| Formula | Symmetry | Theory | Remark | Result |
|---|---|---|---|---|
| Hf₂Mo₂N | Pmmm | DFT-r2SCAN | - | ΔE_f -0.81 eV/atom |
| In₂N | P4₂/nmc | DFT-r2SCAN | - | ΔE_f 0.20 eV/atom |
| Sr₃VO₅ | P4/ncc | r2SCAN+U | - | calculated E_g^dir 1.00 eV |
| In₂CrTe₆ | C2/c | r2SCAN+rVV10 | - | ΔE_f -0.30 eV/atom |
| BaMgMoO₅ | C2/m | DFT-r2SCAN | - | ΔE_f -2.73 eV/atom |
| Al2Sn2O5 | P2/c | r2SCAN+rVV10 | - | ΔE_f -2.47 eV/atom |
| SrTcO₃ | Cmc2₁ | DFT-HSE06 | - | calculated E_g^dir 2.78 eV |
| Rb₂SnIrO₆ | Fm-3m | DFT-HSE06 | - | volume per atom 12.9 Å³/atom |
| KSr₂Ni₂O₆ | C2/c | r2SCAN+U | - | ΔE_f -1.83 eV/atom |
| Na₂CuP | Cmcm | DFT-HSE06 | - | calculated VBM–CBM gap 1.31 eV |
| Al₂WO₆ | Pbcn | r2SCAN+U | - | bulk modulus 183 GPa |
| TaNb₃N₄ | P-6m2 | DFT-r2SCAN | - | density 9.87 g cm⁻³; formation energy with respect to competing phases 9 meV atom⁻¹; cohesion energy 7.14 eV/atom; density of states at the Fermi level 0.05 per eV per atom |
| CoGaSn₂Sb₃ | Cm | r2SCAN+rVV10 | - | volume per atom 23.6 Å³/atom |
| Cu₃VO₆ | P-1 | DFT-HSE06 | - | largest local moment 1.01 Bohr magnetons; magnetization 0.00 T; energetic preference for ferromagnetism over the lowest-lying alternative ordering -13 meV per magnetic atom |
| HoTi2Al | R-3m | DFT-r2SCAN | 4f moments left out | largest local moment 0.19 Bohr magnetons; magnetization 0.00 T; absolute value of the spin polarization at E_F 0.00 %; energetic preference for ferromagnetism over the lowest-lying alternative ordering -7 meV per magnetic atom |
| Sr₁₀Ni₅O₁₉ | Immm | r2SCAN+U | - | shear modulus of elasticity 65 GPa; modulus of elasticity 163 GPa |